RPBE gives diffusion of Ir atoms along a Σ9 (221)/[1-10] symmetric tilt grain boundary in FCC Ir (remark: the same calculation in r2SCAN missed its lab check) an Ir vacancy formation energy of 1.29 eV and a self-interstitial formation energy E_f^SIA of Ir of 2.55 eV.

r²SCAN+rVV10 predicts that the etch step HF(g) → F (on 1 Al) + H (on 1 O) (HF splitting its H-F bond, starting over Al and O) on a-Al2O3 surface at a coverage of 7.2 F nm⁻² (1.11 nm² surface cell) (remark: one patch of a glass that a learned potential made; the product has a lower form; the surface is metastable, as it has a lower form; charges from the smooth valence density) has an overall Bader (AIM) charge on the atoms of gas-phase origin with the products adsorbed on the surface of -0.14 e.

harmonic free energies on r²SCAN+rVV10//rev-vdW-DF2 gives atomic Cl adlayer on Pt(111) (surface cell area 1.29 nm²) (remark: rough, and ignores reactions) an equilibrium adsorbate coverage at 200 °C, p(Cl2) = 10 Pa of 9.3 per nm², an equilibrium adsorbate coverage at 300 °C, p(Cl2) = 10 Pa of 7.8 per nm² and an equilibrium adsorbate coverage at 400 °C, p(Cl2) = 10 Pa of 7.8 per nm².

r2SCAN meta-GGA predicts that an O atom (bonded to 4 In; 3.27 Å from the defect) at an O vacancy holding one H (charge +1; as H on metal; the missing O was bonded to 1 In, 1 Ga and 2 Zn; nearest metals Ga at 1.9 Å, In at 2.3 Å, Zn at 2.6 Å, Zn at 3.1 Å and In at 3.6 Å) in amorphous InGaZnO4 (a-InGaZnO4) (remark: such values missed their lab check; a learned potential made the glass; includes a lasting rearrangement of the glass) has an oxygen-17 quadrupolar coupling C_Q of -2.38 MHz and an asymmetry parameter η of the electric field gradient tensor of 0.23.

r²SCAN+rVV10 gives the etch step (*O)3Si(OH) + HCl(g) → (*O)2SiCl(OH) + *OH (HCl breaking the Si-O back bond) on amorphous SiO2 with a surface OH concentration of 4.1 × 10¹⁴ cm⁻² (starting geometry around one Si atom: Si-O bonds of 1.59, 1.61, 1.64 and 1.65 Å, in a cell of 1.45 nm²) (remark: one patch of a glass that a learned potential made; one site of one small amorphous model; the surface is metastable, as it has a lower form) a q_Bader(Si, reacting atom) at the TS of 3.29 e, a q_Bader(O, reacting atom) at the TS of -1.57 e, a q_Bader(Cl, reacting atom) at the TS of -0.73 e and a q_Bader(H, reacting atom) at the TS of 0.66 e.

PBEsol on r²SCAN+rVV10 geometries gives a free-standing (111) film of 5 cation layers cut from polar orthorhombic (Pca21) Hf0.5Zr0.5O2 (polar axis c, Hf and Zr in alternate planes, with 1 H2O taken up on each face and 1 × (H⁺ taken off on the positive face and H⁺ added on the negative face) per 45 Å² cell) (remark: not checked against measurements; sensitive to the arrangement of H) a difference in vacuum energy level, positively poled face minus negatively poled face of 0.66 eV.

ωB97M-V/C-PCM//B3LYP-D4 gives the transformation of SiF3(SnH3) plus H2O into SiF3(OH) plus SnH4 under aqueous conditions (1 mol dm⁻³ in pure water, undissociated forms, no explicit solvent) (remark: checked against only a few measurements) a reaction Gibbs energy Δ_rG at 25 °C of -105.6 kJ/mol.

r²SCAN ΔSCF on HSE06 geometries predicts that a Zn atom (bonded to 1 N at 1.93 Å and 3 O at 1.99 to 2.18 Å; bonded to the added N; 2.1 Å into the amorphous InGaZnO4 from the interface) at N on O's site with added H (charge 0; 0.6 Å into the amorphous InGaZnO4 from the interface) in a stack of amorphous SiO2 on amorphous InGaZnO4 (model 2) (remark: atoms' shifts narrowly missed their lab check; one small model of the interface) has a Zn 2p CLS vs. the same atom with the defect absent of 0.01 eV.

CCSD(T)//ωB97X-D3(BJ) predicts that the gas-phase dissociation TeMeCl → TeCl + CH3 (remark: not checked against measurements) has a dissociation energy at 0 K of 2.21 eV.

r²SCAN + T-matrix and Boltzmann transport predicts that interstitial Na in zinc-blende GaAs (F-43m) (charge +1, no free-carrier scattering, 1e20 defects/cm³) (remark: this method missed its lab check on dopants that give free carriers; the defect's scattering is probably a little low) has an average rate of phonon scattering by defects at 0.5 THz from bond-stiffness changes alone of 0.0088 ns⁻¹, an average rate of phonon scattering by defects at 1 THz from bond-stiffness changes alone of 0.18 ns⁻¹, an average rate of phonon scattering by defects at 1.5 THz from bond-stiffness changes alone of 1.4 ns⁻¹, an average rate of phonon scattering by defects at 2 THz from bond-stiffness changes alone of 18 ns⁻¹, an average rate of phonon scattering by defects at 3 THz from bond-stiffness changes alone of 68 ns⁻¹ and an average rate of phonon scattering by defects at 4 THz from bond-stiffness changes alone of 14 ns⁻¹.

HSE06 hybrid DFT predicts that orthorhombic ZrMoGe (Pnma) (at the r2SCAN equilibrium geometry, lattice constants ordered b < a < c) has a mean Fermi velocity v_F of 5.00 ×10⁵ m/s.

PBE0-D3(BJ)//ωB97X-D3(BJ) gives the gas-phase Nb(CH3)3Cl2···AlH3 adduct formed prior to ligand exchange to NbH(CH3)2Cl2 and AlH2(CH3) (spin-zero state) (remark: not checked against measurements) a ΔH(298 K) relative to separated reactants of -108.6 kJ/mol.